Calculated properties

Q: What does r2SCAN+rVV10 give for the reaction O-Al(NMe2)2* + H2O → O-Al(NMe2)(OH)* + HNMe2 (co-reactant's ligand exchange; following O-H* + Al(NMe2)3 → O-Al(NMe2)2* + HNMe2; the grafted Al is bonded to one O and one OH of the surface) on hydroxylated α-phase Al2O3(0001) at 15.3 bridging OH per nm² (1.37 nm² cell)?
A: The vacuum-referenced highest occupied level of the unreacted slab is -4.50 eV, the lowest unoccupied energy level of the starting slab with respect to vacuum is -0.79 eV, the energy of the slab's highest occupied state with respect to vacuum after reaction and desorption of any gaseous byproduct is -4.72 eV and the slab LUMO energy relative to vacuum after the reaction step (any gaseous product removed) is -0.78 eV.

Task: estimate the rev-vdW-DF2//r2SCAN+rVV10 result for the etch step CF3I(g) → CF3 (on 1 O) + I (on 1 Ge) (CF3I breaking its C-I bond) on clean rutile GeO2(110) surface (1.07 nm² cell) (remark: not checked against measurements; sensitive to the slab's thickness).
Answer: E_ads of the reactant (negative if bound) -0.68 eV and relative energy of the product (separated reactants = 0) -1.56 eV

Q: What does RPBE ΔSCF on r2SCAN+rVV10 geometries give for an I atom (bonded to 4 Ta of the surface; one of 2 alike) of reacted SiH2I2 (split into SiH (on Ta), H (on Ta) and 2 × I (on Ta)) on uncovered (110) face of tantalum (coverage 0.81 per nm²) (remark: not checked against measurements; other products may be lower)?
A: The I 3d5/2 BE shift (after adding the work function of the surface without adsorbates, reference: I attached to Si in SiH2I2 vapor) is -1.47 eV.

Q: What does HSE06 give for Re on the Ti site (ReTi) in rutile (titanium(IV) oxide)?
A: The ZPL (h⁺ capture at q = +2) is 2.00 eV, the dFC (hole capture, initial charge state +2) is 1.02 eV, the average vibrational quantum for hole capture by a center of charge +2 is 77 meV, the Huang–Rhys factor (lower bound) for hole capture in the +2 charge state is 13.2, the crossing-point barrier for nonradiative multiphonon hole capture by the center in charge state +2 is 0.23 eV and the PL peak position for radiative hole capture by the +2 charge state is 0.98 eV.

Task: estimate the HSE06 at r2SCAN's lattice result for the Cl-Si pair (ClO–SiZr) in monoclinic zirconium(IV) oxide [P21/c] (charge -1, at a 3-fold site of O, C1 symmetry, local vibrational mode: the only one, mainly a stretch of O-Si) (remark: its lab check passed, but had no case like this; may lie within the host's longitudinal optical band).
Answer: mode frequency (harmonic) 827 1/cm

Task: estimate the r2SCAN result for As substituting for Ga near the interface between Al2O3 and As-terminated GaAs(001) (8.1 Å into the GaAs from interface 2, the lower As-terminated (001) face of GaAs against Al2O3, at a site bonded to 4 As) (remark: one site in one model; the same calculation in HSE06 missed its lab check).
Answer: effective correlation energy U (negative for negative-U behavior), charge state +1 0.37 eV

Task: estimate the PBEsol ΔSCF on r2SCAN+rVV10 geometries result for an I atom (bonded to Si, and to Ga of the surface; one of 2 alike) of intact adsorbed SiH2I2 on GaN(10-10) (clean surface) (coverage 1.01 per nm²) (remark: its lab check passed, but had no case like this; at best metastable, as a reacted form is lower).
Answer: I 3d5/2 BE (vs. E_vac of the adsorbate-free surface, one-point calibration to experiment) 626.34 eV

Task: estimate the PBEsol on HSE06 geometries result for a Ga antisite on the P site (GaP) in cubic gallium monophosphide (charge 0, spin 1, about C3v symmetry, nucleus: Ga with 4 P at 2.36 to 2.37 Å, 5.96 Å from the atom with the most spin, mean of 6 alike) (remark: the ground state is unsure; the isotropic part lacks core polarization).
Answer: Fermi contact term for ⁶⁹Ga 18.0 MHz and axial hyperfine coupling constant b of ⁶⁹Ga (with A∥ = a + 2b) 2.98 MHz

Q: What does harmonic transition-state theory on RPBE//rev-vdW-DF2 give for the dissociation of adsorbed SiFCH3 to adsorbed CH3 and SiF on Si-terminated HfSi(210) (lattice constants b < c < a)?
A: The log10(kf/s⁻¹) at 200 °C is -1.1, the log10(kf/s⁻¹) at 300 °C is 1.4, the log10(kf/s⁻¹) at 400 °C is 3.1 and the log10 of the reverse rate coefficient in s⁻¹ per surface site at 300 °C, for unit coverages of the reacting species is 12.2.

Q: What does PBEsol give for Fe_6 on ML 1T-HfS2 (unreacted with the surface) (remark: the same calculation in r2SCAN+rVV10 missed its lab check; rests on an intact structure that is metastable against reacting with the surface; its magnetic state differs between methods; the flat form isn't level)?
A: The energy change on going from the flat-lying to the heaped or upright form is -0.13 eV.

Q: What does r2SCAN give for carbon on the oxygen site with added hydrogen near the interface of a-HfO2 on a-In3GaZn2O8 (2.5 Å into the amorphous In3GaZn2O8 from interface 1) (remark: one site in one model; not checked against measurements)?
A: The energy released on binding a free H atom, with the defect in charge state -1 both before and after is 4.03 eV.

Q: What does ωB97M-V/SMD//B3LYP-D4 give for the aqueous cleavage of the Si-O bond of Si-OH at a corner of the cube Si8O12, whose other corners bear H (a cluster model of SiO2) by water (helped by H3PO4) (3 further explicit waters, etchant at 1 mol/L, associative path) (remark: this method missed its lab check; a structure keeps a stray imaginary mode)?
A: The Gibbs energy of the addition intermediate at 25 °C measured from the isolated reactants is 61.4 kJ/mol.

Task: estimate the PBE0-D3(BJ)//ωB97X-D3(BJ) result for the gas-phase ligand-exchange reaction WBr5 + TiCl4 → WBr4Cl + TiBrCl3 (remark: not checked against measurements; strong spin-orbit coupling is left out).
Answer: enthalpy of reaction at 298 K 0.4 kJ/mol

Q: What does r2SCAN+rVV10 give for a T-phase (P4mm) BaTiO3 (001) layer between two grounded Cr (001) contacts (17 cation planes thick, ending in BaO, bcc Cr strained to fit the film, started as one domain, polarity named as it started, at the interface that the polarization points toward) (remark: not checked against measurements; the film split into two opposed domains, so its polarization and field are only means)?
A: The interfacial separation (outermost film cations to first electrode plane) is 2.55 Å, the electrode rumpling (first atomic layer) is 0.40 Å, the Q_Bader/A of the electrode's nearer half is 2.10 e/nm², the ⟨q_Bader⟩ of the film's outermost O atoms is -1.25 e and the maximum O–cation rumpling at the film's termination (positive for O outward) is 0.60 Å.

Task: estimate the r2SCAN ΔSCF on r2SCAN+rVV10 geometries result for a C atom (in a molecule with no bond to the surface; bonded to O and Mo; one of 6 alike) of intact adsorbed Mo(CO)6 on OH-terminated amorphous InGaZnO4 (6.9 OH nm⁻²) (coverage 0.86 per nm²) (remark: its lab check passed, but had no case like this; one small patch, and a learned potential made the glass; the surface is metastable, as it has a lower form).
Answer: C 1s BE (vs. E_vac of the adsorbate-free surface, one-point calibration to experiment) 292.21 eV

Q: What does ωB97X-D3(BJ) give for gaseous GeH(CH2CH3)3?
A: The magnitude of the dipole moment is 0.57 D.

Task: estimate the ωB97X-D3(BJ) result for gaseous Fe(NO)2⁻ (doublet, anion of: dinitrosyliron).
Answer: charge on the Fe atom from Hirshfeld population analysis (HPA) -0.12 e, Hirshfeld charge on each nitrosyl ligand -0.44 e, Hirshfeld atomic spin population of iron -2.08 and Hirshfeld spin population on each nitrosyl ligand 1.54

Task: estimate the HSE06 on r2SCAN geometries result for the nearest metal to an H on metal at an O vacancy holding one H (charge -1; with two electrons trapped on metals) in non-crystalline In–Ga–Zn oxide with [In]:[Ga]:[Zn] = 1:4:1 (remark: such values missed their lab check; a learned potential made the glass; some sites may ionize in a larger cell; some sites include a lasting rearrangement of the glass; most sites are probably less stable than at charge +1).
Answer: average magnitude of C_Q(⁷¹Ga) over 19 such Ga sites 23.5 MHz, lowest absolute value of e²qQ/h (C_Q) for ⁷¹Ga among 19 such sites occupied by gallium 8.9 MHz, largest absolute ⁷¹Ga NQCC (C_Q) across 19 sites where that atom is Ga 39.6 MHz, 1σ dispersion of the absolute quadrupole coupling constant C_Q of gallium-71 over 19 sites occupied by gallium 8.7 MHz, ⁷¹Ga mean absolute C_Q over 13 sites bonded to 3 O and 1 H 23.5 MHz and ⁷¹Ga mean absolute C_Q over 6 sites bonded to 4 O and 1 H 23.5 MHz

Task: estimate the PBEsol result for the band of the Hf-N stretch of N bonded to two C and Hf (mixed with the rock of CH3 bonded to C; 2 modes per cell) at the reacting site after the step Si-H* + Hf(NEtMe)4 → Si-Hf(NEtMe)3* + HNEtMe on H-terminated Si0.5Ge0.5(100)-(2×1) (one H per dimer atom) (1.2 nm² cell) (remark: one random arrangement of the alloy; the product may have lower forms).
Answer: ω_harm (intensity-weighted mean) 571 1/cm

Task: estimate the r2SCAN result for the vacancy-Li pair (V_Ge–Li_i) in germanium-I (net spin 2 μB at charge -1 and 1 μB at charge -2) (remark: the spin is unsure; depends on the cell's size; less sure for a partly filled level; such values missed their lab check).
Answer: reorganization energy in charge state -1, from the optimized geometry of charge state -2 0.03 eV, S (q = -1, from the q = -2 geometry) 2.2, 1D effective phonon energy ħΩ, charge -1, -1/-2 CCD 14 meV, reorganization energy in charge state -2, from the optimized geometry of charge state -1 0.03 eV, S (q = -2, from the q = -1 geometry) 2.1 and 1D effective phonon energy ħΩ, charge -2, -1/-2 CCD 16 meV

Q: What does HSE06 ΔSCF on r2SCAN+rVV10 geometries give for a Hf atom (in C7H17HfN2O2; bonded to 2 N and 2 O, and to 2 O of the surface) of the adsorbed product of the step O-Hf(NEtMe)3* + HCOOH → O-Hf(NEtMe)2(O2CH)* + HNEtMe (earlier: Hf(NEtMe)4 binds at O-H and loses NEtMe as HNEtMe) on (101)-oriented α-cristobalite SiO2 with a single-silanol surface concentration of 4.9 × 10¹⁴ cm⁻² (coverage 0.61 per nm²) (remark: not checked against measurements; the product may have lower forms; less sure for a transition metal in a compound)?
A: The Hf 4f7/2 binding energy minus that of Hf coordinated to 4 N in gas-phase TEMAHf is 1.75 eV.

Task: estimate the LAK on r2SCAN geometries result for a Ga atom (bonded to 4 O; 3.02 Å from the defect) at an O vacancy (charge +2; the missing O was bonded to 3 Ga; nearest metals Ga at 2.1 Å, Ga at 2.2 Å, Ga at 3.0 Å, Ga at 3.1 Å and Ga at 3.3 Å) in Ga2O3 (amorphous) (remark: such values missed their lab check; a learned potential made the glass).
Answer: ⁷¹Ga quadrupolar coupling constant C_Q -18.7 MHz

Q: What does PBEsol ΔSCF on r2SCAN+rVV10 geometries give for a surface O atom (bonded to H and 2 La; 0.2 Å above the adsorbate-free surface's top heavy atom) beside reacted XeF2 (split into Xe (with no bond to the surface) and 2 × F (on La)) on hexagonal La2O3(0001) hydroxylated to 10.0 OH groups/nm² (coverage 0.83 per nm²) (remark: its lab check passed, but had no case like this; one of several forms of this termination; the surface is metastable, as it has a lower form; other products may be lower; a little less sure, as it converged slowly)?
A: The O 1s BE (vs. E_vac of the adsorbate-free surface, one-point calibration to experiment) is 534.16 eV.

Q: What does r2SCAN give for Zr diffusion along the coincidence interface of Mo(110) with Ti-terminated TiN(111) (matched at 14:13 surface cells, rotated by 0.8°, TiN strained by 0.2% and -2.7%) (remark: this method missed its lab check; an idealized interface)?
A: The Ea along [-111], with any defect formation energy included is 4.28 eV, the Ea along [1-12], with any defect formation energy included is 4.28 eV, the activation energy in the easiest direction minus the bulk value is -0.06 eV and the effective boundary activation energy with segregation, Qgb + E_seg, minus the bulk activation energy (lowest-Q direction) is 0.06 eV.

Task: estimate the rev-vdW-DF2 result for the reaction Rh(MeCp)(chd)* → Rh(cyclo[C(CH2)CHCHCHCH])(chd)* + H* on Rh(100) (chd: 1,3-cyclohexadiene) (remark: this method missed its lab check; an adsorbed state has a lower form, perhaps behind a barrier).
Answer: barrier height from the adsorbed reactant to the transition state 0.34 eV

Task: estimate the PBEsol on rescaled r2SCAN geometries result for the substitutional Cl-Cl pair on Mo sites in molybdenum [Im-3m] (108-site supercell, 2.78 Å apart, on lattice sites 2.73 Å apart, sharing no host neighbours) (remark: the same calculation in r2SCAN missed its lab check on indium's pairs in Cu and Ag).
Answer: E_bind (> 0 attractive, < 0 repulsive) 0.778 eV

Task: estimate the transition-state theory on r2SCAN+rVV10 result for the reaction O-SiH3* + H2O → O-SiH2(OH)* + H2 (co-reactant's ligand exchange; following O-H* + SiH3(NiPr2) → O-SiH3* + HNiPr2; the grafted Si is bonded to two O of the surface) on hydroxylated monoclinic HfO2(-111), with 2.3 terminal OH and 2.3 bridging OH per nm² (1.31 nm² cell) (remark: this method missed its lab check on barriers; a higher saddle may lie on the way; the barrier may be largely the molecule's release from another site).
Answer: log10 of the pseudo-first-order rate constant (s⁻¹) for reaction of a free site with the gas at 1 Torr and 400 °C 4.8, log10 k for the surface reaction of the adsorbed reactant (k in s⁻¹, 100 °C) -0.2, log10 k for the surface reaction of the adsorbed reactant (k in s⁻¹, 200 °C) 2.6, log10 k for the surface reaction of the adsorbed reactant (k in s⁻¹, 300 °C) 4.5 and log10 k for the surface reaction of the adsorbed reactant (k in s⁻¹, 400 °C) 5.9

Q: What does ωB97M-V//ωB97X-D3(BJ) give for the gas-phase ligand-exchange reaction GeH2Cl2 + BH3 → GeH3Cl + BH2Cl?
A: The quantum tunnelling correction factor at 100 °C from the Eckart model for the highest transition state is 1, the quantum tunnelling correction factor at 200 °C from the Eckart model for the highest transition state is 1, the quantum tunnelling correction factor at 300 °C from the Eckart model for the highest transition state is 1 and the quantum tunnelling correction factor at 400 °C from the Eckart model for the highest transition state is 1.

Task: estimate the r2SCAN result for anion-substituted WZ Al0.67Sc0.33N ([As] = 8.33% of anions) (stress-free, one quasi-random Al32Sc16N44As4 cell, lowest unconstrained path found for polarization reversal in 48 formula units) (remark: not checked against measurements).
Answer: polarization switching barrier 53.4 meV per formula unit

Task: estimate the r2SCAN result for a (101)-oriented surface of titanium monoaluminide [P4/mmm] (L10 structure, 15.6 Å slab, relaxed in the 1×1 cell, cut between atomic planes 1.42 Å apart, with Ti and Al outermost on both sides, for the outermost Al atom) (remark: r2SCAN probably overstates the clean faces' magnetism).
Answer: z − z_bulk (z along the outward surface normal) -0.01 Å, in-plane displacement from the bulk position 0.01 Å, partial charge from Bader analysis -0.67 e, nearest-neighbour Al-Al distance 2.758 Å and atomic moment μat 0.00 Bohr magnetons

Task: estimate the r2SCAN result for a Ga atom (with a share of the trapped electrons; neighbours O at 1.90, 1.91 and 1.93 Å; nearest metal Zn at 2.60 Å; 5.35 Å from the defect) at interstitial H (charge -1; as a hydroxyl; nearest metals Zn at 2.5 Å, Zn at 2.6 Å, Ga at 2.7 Å, Zn at 2.7 Å and Ga at 2.7 Å) in amorphous Ga-Zn oxide (Ga:Zn = 1:2) (remark: not checked against measurements; a learned potential made the glass; metals trap two of the electrons, and in HSE06 such forms are almost never as stable as charge +1; includes a lasting rearrangement of the glass; without the cell's charged background, about 0.2 eV higher per unit of positive charge; with the core hole its sign may differ).
Answer: Ga 1s BE shift (initial state only) vs. mean Ga BE of the defect-free film 0.02 eV and initial-state ΔBE(Ga 1s) vs. the same atom without the defect 0.15 eV

Task: estimate the r2SCAN result for B interstitial diffusion within the plane of the Σ5 (210)[001] symmetric tilt GB in CsCl-type NiAl (remark: not checked against measurements).
Answer: migration energy along [001] 1.59 eV, migration energy along [1-20] 2.35 eV, lowest activation energy for migration along the boundary minus that in the bulk 1.33 eV and migration barrier in the easiest direction minus the bulk's, plus the segregation energy -1.94 eV